r2SCAN+rVV10 predicts that C2Hf3O (1 3 1) (C2/m) has a surface formation energy of 2.11 J m-2. r2SCAN+rVV10 predicts that Sb4Sc5Se (10-17) (R-3m) has a surface formation energy of 0.83 J m-2. DFT-r2SCAN predicts that the (210) surface of TaGe (P213) has a surface formation energy of 2.08 J m-2. DFT-r2SCAN gives the (001) surface of BiAuO2 (P21/m) a surface formation energy of 0.22 J m-2. r2SCAN+rVV10 gives ilmenite-type O3TiZn (0001) (R-3) a surface formation energy of 0.95 J m-2. DFT-r2SCAN predicts that IrO3 (10-14) (R-3c) has a surface formation energy of 1.04 J m-2. DFT-r2SCAN predicts that ordered Hf0.875Ti0.125O2 (1 0 0) (P1) has a surface formation energy of 1.39 J m-2. r2SCAN+rVV10 predicts that Pd2Se3 (0 0 1) (Pmmn) has a surface formation energy of 0.15 J m-2. DFT-r2SCAN predicts that AgCuGaInTe4 (1 0 0) (I-4) has a surface formation energy of 0.58 J m-2. DFT-r2SCAN gives the (10-1) surface of Pd6Ag3Ge (P21/m) a surface formation energy of 1.34 J m-2. DFT-r2SCAN gives FeLaO6RuSr (0 1 1) (Pc) a surface formation energy of 1.42 J m-2. DFT-r2SCAN predicts that CuLaOTe (1 0 3) (P4/nmm) has a surface formation energy of 0.65 J m-2.